Al3Os2 (I4/mmm, No. 139) was studied in PBEsol on rescaled r²SCAN geometries (remark: not checked against measurements), where its ballistic conductance per cross-sectional area of the bulk crystal for [1-10] transport at 300 K equals 0.579 ×10¹⁵ S/m². Within PBEsol on rescaled r²SCAN geometries, OsSi (Pm-3m) (remark: not checked against measurements) is found to have a ballistic conductance per cross-sectional area of the bulk crystal for [111] transport at 300 K of 0.486 ×10¹⁵ S/m². Within PBEsol on rescaled r²SCAN geometries, Ta2Si (I4/mcm, No. 140) (remark: not checked against measurements) is found to have a ballistic conductance per cross-sectional area of the bulk crystal for [110] transport at 300 K of 0.389 ×10¹⁵ S/m². Within RPBE on rescaled r²SCAN geometries, Al3Ru2 (I4/mmm, No. 139) (remark: not checked against measurements) is found to have a ballistic conductance per cross-sectional area of the bulk crystal for [010] transport at 300 K of 0.478 ×10¹⁵ S/m². Al3Pt2 (P-3m1, No. 164) was studied in PBEsol + non-self-consistent spin-orbit coupling on rescaled r²SCAN geometries (remark: not checked against measurements), where its ballistic conductance per cross-sectional area of the bulk crystal for [0001] transport at 300 K equals 0.304 ×10¹⁵ S/m². TaC (Fm-3m, No. 225) was studied in PBEsol + non-self-consistent spin-orbit coupling on rescaled r²SCAN geometries (remark: not checked against measurements), where its ballistic conductance per cross-sectional area of the bulk crystal for [110] transport at 300 K equals 1.08 ×10¹⁵ S/m². HfAl3 (I4/mmm, No. 139) (D022 structure) was studied in PBEsol on rescaled r²SCAN geometries (remark: not checked against measurements), where its ballistic conductance per cross-sectional area of the bulk crystal for [001] transport at 300 K equals 0.474 ×10¹⁵ S/m².